DFT results

DFT-r2SCAN predicts that Mg4Zn2STe5 (P3m1) has a volume of 24 Å³/atom. MACE-MPA-0 (machine-learned potential) gives InBiO2 (C2/c) an energy of formation of -1.3 eV/atom. HSE06+D3(BJ) gives ReW3S7Te (P3m1) (remark: doubtful) a density of states within about 0.4 eV of the Fermi level of 0.182 states/eV per atom, a spin polarisation near the Fermi level of 44.26 % and a largest spin moment on one atom of 0.632 μB. DFT-r2SCAN gives MgSc2Fe (P4/mmm) (+1% (001) biaxial strain) (remark: without LO-TO splitting) a top optical phonon of 289 cm-1. DFT-PBEsol gives CaPt3B (P4mm) a density of states within about 0.2 eV of the Fermi level of 0.335 states/eV per atom, a shear modulus (Hill average) of 38.74 GPa, a Young's modulus (Hill average) of 108.4 GPa, an elastic constant C11 of 249.2 GPa, an elastic constant C12 of 145.3 GPa and an elastic constant C13 of 144.0 GPa. DFT-r2SCAN predicts that Ti3PbO (Pm-3m) has a volume of 15 Å³/atom. GAM predicts that Ba2LaSbO6 (Fm-3m) (remark: doubtful) has a hole mass (harmonic mean over directions) of 1.753 m_e. DFT-r2SCAN predicts that PbHg4Te5 (I-4m2) has an energy of formation of -0.2 eV/atom. DFT (LDA) predicts that Hg5CrNi2O8 (P4/mmm) (remark: doubtful: the run may have ended in a false, metastable or unconverged electronic or spin state) has a density of states within about 0.4 eV of the Fermi level of 0.972 states/eV per atom and a largest spin moment on one atom of 0.000 μB. DFT-r2SCAN gives Ba2In5Al3 (P-4m2) (at 0.5 GPa) a change in volume of -1.129 %. DFT-PBEsol predicts that HgAsP (C2) (uniaxially strained by -2.4% along [010]) has a longest distance from Hg to its first shell of neighbours of 3.157 Å and a mean transverse strain of 0.441 %. DFT-PBEsol predicts that KCu4Bi3 (P4/mmm) has an energy of formation of 0.1 eV/atom.